crystal	symmetry	system	method	remark	result
a-SiO2 functionalized with OH at 4.1 groups/nm²	-	Hf atom (bonded to 4 I, and to 2 O of the surface) of intact adsorbed HfI4, coverage 0.69 × 10¹⁴ cm⁻²	HSE06 ΔSCF on r2SCAN+rVV10 geometries	its lab check passed, but had no case like this; one small patch, and a learned potential made the glass; the surface is metastable, as it has a lower form; its calibration, in a metal, may not carry over; less sure for a transition metal in a compound	E_B(Hf 4f7/2) (adsorbate-free surface E_vac = 0, calibrated to one experimental line) 22.40 eV
non-crystalline In-Ga oxide of metal composition In:Ga = 3:1	-	random O atom, pristine	LAK with a full core hole on r2SCAN geometries	such values missed their lab check; a learned potential made the glass	32-site average of the O K-shell photoabsorption threshold E_th (0.25 Mb crossing, 1 eV smearing, calibrated to the experimental ZnO peak position) 531.85 eV; lowest O K-edge XAS onset energy among 32 sites (at a cross section of 0.25 Mb, broadened by 1 eV, aligned to the experimental ZnO peak) 531.10 eV; O K-edge onset (σ = 0.25 Mb, 1 eV broadening, calibrated to expt. ZnO peak, max. of 32 sites) 532.61 eV; 1σ width of the distribution of O K-edge absorption onset energies over 32 sites 0.40 eV; average O K-edge XAS onset for the 8 atoms with 2 In and 1 Ga nearest neighbors (σ_abs = 0.25 Mb, 1 eV broadening, calibrated against the measured peak of ZnO) 531.74 eV; arithmetic mean of the oxygen K-edge onsets of the 6 sites whose bonding environment is 3 In (defined at 0.25 Mb, 1 eV spectral broadening, energy axis calibrated with the measured ZnO peak) 531.42 eV
PF3* → PF2* + F* on Mo(110)	-	-	harmonic transition-state theory on rev-vdW-DF2	this method missed its lab check on barriers	log10(k_f/s⁻¹) at 200 °C 10.2; log10(k_f/s⁻¹) at 300 °C 10.7; log10(k_f/s⁻¹) at 400 °C 11.0; log10(k_rev/s⁻¹) at 300 °C, per site at unit coverages 1.2; base-10 logarithm of the reactive sticking coefficient at 300 °C 0.0
amorphous Si3N4 with 4.3 NH2 and 4.3 NH per 100 Å² of surface	-	reaction Ru(tmm)(CO)3 → Ru(tmm)(CO)2* + CO (Ru(tmm)(CO)3 = tricarbonyl(trimethylenemethane)ruthenium) at a full inhibitor layer of butanoic acid (bound by nPrCOOH + NH2* → C4H7O2* + NH3; 4.3 per nm²), surface cell area 1.16 nm²	ωB97M-V//r2SCAN+rVV10	not checked against measurements; from a constrained structure, not a true saddle; its edge-sharing tetrahedra may be unusually reactive; one patch of a glass that a learned potential made; the slab has a lower form	apparent barrier (transition state vs. separated reactants) 2.61 eV; barrier height measured from the adsorbed state 3.23 eV; inhibitor-induced shift in transition-state energy (inhibited minus uninhibited surface, each at its best site) 1.76 eV
reduced-density amorphous InGaZnO4 (ρ = 5.53 g cm⁻³)	-	O atom (bonded to 2 In and 1 Ga; 3.99 Å from the defect) at interstitial H (charge -1; as H on metal; nearest metals Ga at 1.5 Å, Ga at 2.5 Å, Ga at 2.6 Å, Zn at 3.2 Å and Ga at 3.4 Å)	r2SCAN	such values missed their lab check; a learned potential made the glass; usually not the lowest form at this charge; includes a lasting rearrangement of the glass	NQCC C_Q for ¹⁷O 3.88 MHz; quadrupolar asymmetry parameter η_Q 0.45
homogeneous gas reaction HfCl4 + SiH3 → HfCl3 + SiH3Cl (abstraction route)	-	-	transition-state theory with Eckart tunneling on PW6B95-D3(BJ)//ωB97X-D3(BJ)	not checked against measurements; strong spin-orbit coupling is left out	decadic logarithm of the reaction rate constant in cm³ per molecule per second at 100 °C in the high-pressure limit -17.2; decadic logarithm of the reaction rate constant in cm³ per molecule per second at 200 °C in the high-pressure limit -16.3; decadic logarithm of the reaction rate constant in cm³ per molecule per second at 300 °C in the high-pressure limit -15.7; decadic logarithm of the reaction rate constant in cm³ per molecule per second at 400 °C in the high-pressure limit -15.3
BF2* → BF* + F* on W(110)	-	-	harmonic transition-state theory on rev-vdW-DF2	this method missed its lab check on barriers	log10(k_f/s⁻¹) at 200 °C 9.7; log10(k_f/s⁻¹) at 300 °C 10.2; log10(k_f/s⁻¹) at 400 °C 10.6; log10(k_rev/s⁻¹) at 300 °C, per site at unit coverages 5.1
As_Si defect 0.6 Å beneath the Ni-terminated (100) surface of δ-Ni2Si	-	axis convention b < a < c, As relaxes away from the substitutional site	rev-vdW-DF2	this method missed its lab check on pure metals; the clean slab may be magnetic	substitutional incorporation energy (As source: gaseous AsH3 minus 3/2 H2, Si sink: crystalline Si) -1.02 eV
gaseous SnCl(NH2)2	-	name: diamidochlorotin	CCSD(T)//ωB97X-D3(BJ)	not checked against measurements	ionization energy without geometry relaxation 8.02 eV; adiabatic ionization potential 7.28 eV; vertical electron affinity 2.00 eV; EA_ad 2.82 eV; E(neutral) − E(anion) at the anion's equilibrium geometry 3.60 eV
thermal ALD Rh on Rh(111), pulse sequence RhH(PF3)4 → O2 → CH3OH	-	doses: 10 Pa for 2 s then 100 Pa for 10 s then 100 Pa for 10 s, with 5 s purges	a mean-field microkinetic model on RPBE//rev-vdW-DF2 (worse than guessing on published processes)	this model missed its lab check; no growth of Rh, with solid RhO2 favoured; that may be false, as this functional puts deposition too far uphill	net per-cycle Rh growth at 100 °C 0.00 atoms/nm²; net per-cycle Rh growth at 200 °C 0.00 atoms/nm²; net per-cycle Rh growth at 300 °C 0.00 atoms/nm²
OSG (SiCOH) with a Si-CH2-Si to Si-O-Si ratio of 1:3 (Si32C16O48H32 cell)	-	reaction Si-O + NH3 → Si-NH2 + H-O of one molecule with one Si-O bond, for one 1.62 Å Si–O bond chosen for its low-energy transition state, attacked Si coordinated by 4 O, leaving O by 2 Si, Si–O–Si angle 162°	PBE0-D3(BJ) on r2SCAN+rVV10 geometries	not checked against measurements; the glass is a bond-switching model	insertion energy of the intact molecule from the gas phase to a site beside the bond in the empty glass -0.26 eV
B2H6 on 2×1-reconstructed Si0.5Ge0.5(100) with both atoms of each dimer capped by one H	-	undissociated, 0.82 molecules/nm²	rev-vdW-DF2//r2SCAN+rVV10	not checked against measurements; one random arrangement of the alloy	adsorbate binding energy E_b (more negative = stronger binding) -0.21 eV
the gas-phase reaction [GaH2(SH)]2 → 2 GaH2(SH)	-	-	a collision-limit estimate on PBE0-D3(BJ)	not checked against measurements	log10 of the upper limit to the high-pressure-limit rate constant (s⁻¹) at 200 °C 4.7; log10 of the upper limit to the high-pressure-limit rate constant (s⁻¹) at 300 °C 7.1; log10 of the upper limit to the high-pressure-limit rate constant (s⁻¹) at 400 °C 8.8
pararammelsbergite (NiAs2)	-	r2SCAN-relaxed structure, a < b < c	LAK + Boltzmann transport with a constant mean free path	the same calculation in r2SCAN missed its lab check; a component's sign depends on the scattering that is assumed	weak-field ordinary Hall coefficient at 295 K with the magnetic field along the a axis -11.3 ×10⁻¹⁰ m³/C; ordinary R_H (B ∥ b, B → 0, 295 K) 13.1 ×10⁻¹⁰ m³/C; ordinary Hall coefficient R_0 in the low-field limit (T = 295 K, H ∥ c, negative for electrons) -6.50 ×10⁻¹⁰ m³/C; directional mean of the ordinary Hall coefficient for ω_cτ ≪ 1 at 295 K (R_H < 0 for electrons) -1.54 ×10⁻¹⁰ m³/C
gaseous HfF3	-	-	PBE0-D3(BJ)	-	μ 0.00 D; ε_HOMO -6.08 eV; calculated H-L gap 3.48 eV; ZPVE 14.0 kJ mol⁻¹; standard molar entropy at 298 K 318 J/(mol K); harmonic wavenumber of the strongest infrared band 656 cm-1
oxygen-vacancy–fluorine complex near the interface of an amorphous Al2O3 film on amorphous InGaZn4O7	-	a-Al2O3 side of interface 1, d = 0.1 Å	HISS	one site in one model; shallow levels aren't counted	most stable charge state over the full E_F range of the a-InGaZn4O7 bandgap 1 e
the reaction RuCl2(CO)2* → RuCl2(CO)* + CO* on Ru(0001) precovered with 4.9 I per nm²	-	1.02 nm² cell	harmonic transition-state theory on RPBE//rev-vdW-DF2	the barrier may be too low, as DFT didn't follow the whole path	log10(k_f/s⁻¹) at 200 °C 2.3; log10(k_f/s⁻¹) at 300 °C 4.1; log10(k_f/s⁻¹) at 400 °C 5.4; log10(k_rev/s⁻¹) at 300 °C, per site at unit coverages -5.8
the reaction CH3CC* → CH2CC* + H* on Ni(111)	-	-	rev-vdW-DF2	this method missed its lab check	activation energy (E_a) relative to the adsorbed reactant state 0.78 eV
c-BN	-	at 300 K within the relaxation time approximation	r2SCAN + Boltzmann transport (3- and 4-phonon and isotope scattering)	-	vibrational frequency below which modes carry 10% of the phonon heat flux 2.6 THz; vibrational frequency below which modes carry 50% of the phonon heat flux 11 THz; vibrational frequency below which modes carry 90% of the phonon heat flux 20 THz
polar o-Hf0.5Zr0.5O2 co-doped on the cation sublattice with Sc (12.5%) and Ta (12.5%)	-	zero external stress, random alloy modelled by one Hf12Zr12Sc4Ta4O64 SQS	HSE06 on r2SCAN+rVV10 geometries	not checked against measurements	calculated band-gap energy (counting any defect levels) 5.2 eV
C	Fd-3m	H_i–Al_C pair, charge 0, atom: C with 3 C at 1.49 to 1.52 Å and 1 Al at 1.72 Å, 1.7 Å from the defect	HSE06 ΔSCF on r2SCAN geometries	such values missed their lab check	ΔE_B(C 1s) relative to the perfect crystal -2.08 eV
2H-AlN	-	P_Al center, charge -3, spin 1/2, about C1 symmetry, nucleus: Al with 4 N at 1.82 to 1.89 Å, 3.13 Å from the atom with the most spin	DD-PBE0 on HSE06 geometries	this charge is never the stable one; the isotropic part lacks core polarization	²⁷Al Fermi contact coupling A_iso 41.9 MHz; b(²⁷Al) = (A_∥ − A_iso)/2 2.60 MHz
reaction 1/2 Co2(CO)8(g) + 4 SiH2I2(g) → CoSi2(s) + 2 SiI4(g) + 4 CO(g) + 4 H2(g)	-	-	optB88-vdW//rev-vdW-DF2	this method missed its lab check, putting depositions too far uphill	reaction energy from total electronic energies 1.65 eV; Gibbs free energy of reaction at 200 °C and 1 bar partial pressure of each gas -1.69 eV; Gibbs free energy of reaction at 300 °C and 1 bar partial pressure of each gas -2.32 eV; Gibbs free energy of reaction at 400 °C and 1 bar partial pressure of each gas -2.94 eV
Be-Zr co-doped wurtzite AlN with 8.33% Be and 8.33% Zr on the cation sites	-	zero external stress, random alloy modelled by one Al40Be4Zr4N48 SQS	LDA	-	open-circuit LA velocity along c, v_L^D 9.67 km/s